Computed values

Calculations on trigonal CaMg₅Sb₄ in P-3m1 with GGA-PBEsol yield an average volume per atom of 26.8 Å³ per atom.
Calculations on rhombohedral ScSnSbTe₄ in R3m (under uniaxial strain of -1% in the [0001] direction) with r2SCAN+rVV10 yield a strain energy of 0.423 meV atom⁻¹ and a uniaxial normal stress (compression negative) of -0.447 GPa.
With PET-OMAD-S (machine-learned potential), we obtain for hexagonal MgAgSb in P6₃mc a wavenumber of the lowest-lying optical phonon at the Brillouin zone centre (negative if imaginary) of 46.81 cm-1.
Calculations on Pt2CoAl3 in P4/mmm with HSE (remark: without LO-TO splitting) yield a highest phonon wavenumber at q = 0 (without LO–TO splitting) of 388 cm-1.
With HISS, we obtain for cubic ScNiCuZn in F-43m a theoretical Eg of 0.00 eV.
With GGA-PBEsol, we obtain for ScVO4 in P2/c (-1.6% uniaxial strain along [010]) a strain energy of 1.084 meV atom⁻¹ and a uniaxial normal stress (compression negative) of -2.197 GPa.
With r²SCAN, we obtain for orthorhombic Ga₂SSe₂ in Imm2 an average volume per atom of 24.3 Å³ per atom.
Calculations on monoclinic Sn₂PbSiO₈ in C2/m with HSE12s yield a theoretical lowest direct band-gap energy E_dir of 2.312 eV.